crystal  system  method  distance from Cl to Ga (the 2 nearest Ga) [Å]  stretching force constant between Cl and Ga (the 2 nearest Ga) [eV/Å²]  distance from Cl to Ga (the 3rd to 4th nearest Ga) [Å]  stretching force constant between Cl and Ga (the 3rd to 4th nearest Ga) [eV/Å²]
corundum-type Ga₂O₃  chlorine on the oxygen site (Cl_O), net charge +1 e  r2SCAN  2.21  8.1  2.37  3.8